Calculated properties

Crystal & Space group & System & Theory & Remark & Result \\
\hline
normally bonded Si-N pair near the polar-face 4H-SiC/nitrided SiO2 interface & - & 0.3 Å into the amorphous SiO2 from interface 1, the Si face, (0001), of 4H-SiC against nitrided SiO2, total charge 0, reaction: Si-N + HF → Si-F + H-N & r²SCAN+rVV10 & one path at one site in one model; an end point may not be fully relaxed; more than one step, with one saddle converged; the path dips below its start; not checked against measurements & forward barrier 1.21 eV \\
α-cristobalite SiO2(101) with 4.9 Q³ silanols/nm² & - & O atom (in CH3AlClO3; bonded to H and O; accepting an H bond from O, donating an H bond to O) of the adsorbed product of the step O-AlMeCl* + O3 → O-AlCl(CH2-OOOH)* (earlier: AlMe2Cl monomer binds at O-H and loses Me as CH4), surface coverage 0.61 nm⁻² & r²SCAN on r²SCAN+rVV10 geometries & the product may have lower forms & Bader charge of O (ground state) -0.77 e \\
RhCl3 on B/Rh(111) at an B precoverage of 23.8 atoms/nm² & - & A = 1.01 nm² & rev-vdW-DF2 & this method missed its lab check on clean surfaces; the surface itself rearranges; the layer rearranges into a lower form than its reference; an adsorbed state may be short-lived; it may split as it lands; the layer has a lower arrangement that the search missed & adsorption energy (negative if bound) -5.68 eV \\
beta-silicon nitride & - & carbon-titanium pair (CSi–TiSi), ground-state configuration in each charge state & HSE06 hybrid DFT & its two charges lie on unlike sites or axes; not checked against measurements & transition level above valence band (0/-1) 3.37 eV; pressure coefficient of the transition level's height above the valence band (0/-1) 46 meV/GPa; pressure coefficient of the transition level's depth below the conduction band (0/-1) -32 meV/GPa \\
bare Si(100) in the buckled-dimer p(2×2) phase & - & reaction SiMe3(NHSiMe3) → SiMe3* + NHSiMe3* (dissociative adsorption), simulation cell of area 1.18 nm² & r²SCAN+rVV10 & - & zero-point correction to the activation barrier (from the adsorbed state) -0.02 eV; zero-point correction to the transition-state energy (relative to the separated reactants) 0.01 eV; zero-point correction to the adsorption energy before reaction 0.03 eV; zero-point correction to the reaction energy (from the separated reactants to the product) 0.02 eV \\
reaction Al(CH3)2(Cp)* → Al(CH3)(Cp)* + CH3* on Al/Cu-terminated η2-CuAl(001) (axes b < c < a) & - & - & RPBE//rev-vdW-DF2 & this method puts whole depositions too far uphill & reaction energy (each species adsorbed separately) -0.05 eV \\
aluminum nitride (AlN) & - & calcium-scandium pair (CaAl–ScAl), charge -1, atom: Ca with 4 N at 2.20 to 2.24 Å, part of the defect & r²SCAN ΔSCF & such values missed their lab check, which had only other elements & core-level Ca 2p binding-energy shift (relative to Ca on Al's site at charge -1) 0.02 eV; initial-state part of the Ca 2p shift (relative to Ca on Al's site at charge -1) 0.05 eV; final-state (screening) part of the Ca 2p shift (relative to Ca on Al's site at charge -1) -0.03 eV \\
4H-silicon carbide & #186 & sulfur-carbon pair (S_C–C_i), C_h site, net magnetic moment 1 μB at q = +1 and 0 μB at q = 0, not the lowest-energy form but a metastable one at q = +1 & HSE06 hybrid DFT & it has rearranged away from the named sites & transition level above valence band (+1/0) 0.65 eV; transition level below conduction band (+1/0) 2.49 eV \\
amorphous multicomponent oxide with In, Ga and Zn cations in a mole ratio of 4:1:1 & - & O atom (bonded to 3 In and 1 Zn; to 2 In and 1 Zn without the defect; 3.06 Å from the defect) at an O vacancy with one H 4.0 Å away (charge -1; as H on metal; the missing O was bonded to 4 In; the metals nearest to the vacant site are In at 1.7 Å, In at 1.9 Å, In at 2.0 Å, Zn at 3.7 Å and Ga at 3.8 Å) & r2SCAN meta-GGA & not checked against measurements; a learned potential made the glass; metals trap two of the electrons, and in HSE06 such forms are almost never as stable as charge +1; without the cell's charged background, about 0.2 eV higher per unit of positive charge; with the core hole its sign may differ & initial-state O 1s binding-energy shift (relative to its element's mean in the defect-free film) 0.04 eV; initial-state O 1s binding-energy shift (relative to the same atom without the defect) 0.21 eV \\
reaction 23/2 NiAl(s) + Ni(iPr-amd)2(g) → 5/2 Ni5Al3(s) + 4 AlN(s) + 15/2 C(s) + 17/2 CH4(g) & - & iPr-amd: N,N'-diisopropylacetamidinate & optB88-vdW//rev-vdW-DF2 & this method missed its lab check, putting depositions too far uphill & electronic reaction energy -13.97 eV; reaction free energy with each gas at 1 bar (200 °C) -18.84 eV; reaction free energy with each gas at 1 bar (300 °C) -19.69 eV; reaction free energy with each gas at 1 bar (400 °C) -20.52 eV \\
elementary step NiCl2(ads) + H(ads) → NiCl(ads) + HCl(ads) on Si-terminated NiSi2(111) at a precoverage of 7.8 H nm⁻² & - & A = 1.15 nm² & rev-vdW-DF2 & the layer rearranges into a higher form than its reference, and a lower one may exist & Ni-Cl distance in the transition state (breaking bond) 2.35 Å; Cl-H distance in the transition state (forming bond) 1.61 Å; magnitude of the transition state's imaginary frequency (rigid slab) 593 cm-1; net Bader charge on the adsorbate in the transition state -0.74 e; zero-point correction to the forward barrier -0.08 eV \\
tetragonal strontium titanate & - & titanium-site cobalt (CoTi), charge -1, spin 2, about C1 symmetry, nucleus: Ti with 6 O at 1.87 to 2.04 Å, 3.88 Å from the atom with the most spin & HSE06 hybrid DFT & the ground state is unsure; some of the distortion may be the host's own & net spin on the atom (in its Voronoi cell) 0.012 electrons; net s spin on the atom (in its PAW sphere) 0.002 electrons; net p spin on the atom (in its PAW sphere) 0.003 electrons; net d spin on the atom (in its PAW sphere) 0.012 electrons \\